Crystal & Space group & Theory & Result \\
\hline
BiBO3 & P21/c & DFT-HSE06 & calculated minimum direct energy gap 4.48 eV \\
intermetallic TiPt$_{4}$Zn$_{3}$(001) slab & Pmma, no. 51 & DFT-r2SCAN & surface energy σ 1.44 J/m^2 \\